Calculated properties

Compound  Case  Theory  Remark  Energy measured from that of the polar phase [meV per 4-atom cell]
an SnS-type monolayer of SnSiSeTe (Si and Se above, Sn and Te below)  in a form with the cell's two metals shifted opposite ways, on the polar form's lattice  r2SCAN+rVV10  not checked against measurements; the gap closes away from the polar form, so it's sensitive to the k-mesh  193.50